Within DFT (LDA), orthorhombic Li3PS2O2 (space group #42) (remark: doubtful: it relaxed to a cell whose proportions differ from the given one's by over 8%) is found to have a formation enthalpy of -1.80 eV atom⁻¹. A sheet of monoclinic BiSbSeTe2 (space group #8) (1-layer slab) was studied in rVV10, where its formation enthalpy equals -0.16 eV atom⁻¹. In5GaSe6 (space group Cm) was studied in PET-OMAD-S+D3(BJ) (machine-learned potential), where its formation enthalpy equals -0.44 eV atom⁻¹. Sc4CBiPb (space group Cmcm) was studied in DFT-PBEsol (remark: doubtful: it relaxed to a cell whose proportions differ from the given one's by over 8%), where its formation enthalpy equals -0.74 eV atom⁻¹. monoclinic Mn2HfZr2S8 (space group #12) was studied in DFT-PBEsol, where its formation enthalpy equals -1.23 eV atom⁻¹. Within BLYP, HfPd2Au (space group P4/mmm) (remark: doubtful: it includes the strain energy of another functional's geometry) is found to have a formation enthalpy of -0.62 eV atom⁻¹. orthorhombic RbKPtTe2 (space group #44) was studied in hybrid DFT (HSE06) (remark: doubtful: it includes the strain energy of another functional's geometry), where its formation enthalpy equals -0.97 eV atom⁻¹. Sr2MgAg (space group P4/mmm) was studied in PET-OMat-S (machine-learned potential), where its formation enthalpy equals -0.16 eV atom⁻¹.